At the r²SCAN level, MnPd₁₂Cu₃ (P4/mmm) shows a d_NN(Pd–Cu) of 2.71 angstrom, a Pd–Pd nearest-neighbor distance of 2.71 angstrom and a d_NN(Mn–Pd) of 2.73 angstrom.

According to r²SCAN, Rh4SiAs3 (Pm) has a d_NN(Rh–Si) of 2.36 angstrom and a d_NN(Rh–As) of 2.43 angstrom.